LiRbK2OI2 (space group I4mm) | PBEsol0 | calculated minimum direct energy gap: 3.676 eV
ZnCd3STe3 (space group P3m1) | hybrid DFT (HSE06) | calculated minimum direct energy gap: 0.885 eV | harmonic mean of the directional hole effective masses: 0.269 m₀